{"formula": "Fe2Mn", "sg": "Fd-3m", "case": "double counting: fixed, bands: r2scan, kelvin: 600", "xc": "r2SCAN+DMFT at 600 K with a fixed double counting", "magnetic ions' share of the states at the poorer edge of the gap by DMFT, taken as 0 if there is no gap or a wide band sets it [%]": 0.00, "mean lasting moment of the Mn atoms by DMFT [μB]": 3.52}
{"formula": "Tl3In2O10H5", "sg": "Pm", "xc": "r2SCAN+rVV10", "volume [Å³/atom]": 11}
{"formula": "SrO2", "sg": "I4/m", "xc": "DD-RSH-CAM with spin-orbit coupling", "calculated excess of the least direct gap over the band gap by DD-RSH-CAM [eV]": 0.01}
{"formula": "Cs2Au2Sn", "sg": "I4/mmm", "xc": "DFT (r2SCAN)", "volume [Å³/atom]": 38}